Calculated properties

Task: estimate the result of a mean-field microkinetic model on optB88-vdW//rev-vdW-DF2 (worse than guessing on published processes) for thermal ALD of ScSi on Sc/Si-terminated ScSi(010) (axes c < a < b) from Sc(Me-amd)Cp2, then Si2Cl6, then H2 (doses: 10 Pa for 2 s then 100 Pa for 10 s then 100 Pa for 10 s, with 5 s purges, Me-amd: N,N'-dimethylacetamidinate) (remark: this model missed its lab check; the model has no silicide that is richer in Si; the precursor already loosens a ligand as it lands; the model has no sink for the precursor's carbon, so any that stays limits growth; some by-products' volatility is assumed; saturation is unsure, as dense layers rebuild the surface; no growth of ScSi, with solid ScN favoured; that may be false, as this functional puts deposition too far uphill; not yet steady).
Answer: net growth per cycle (GPC) of Sc at 400 °C 0.027 atoms/nm²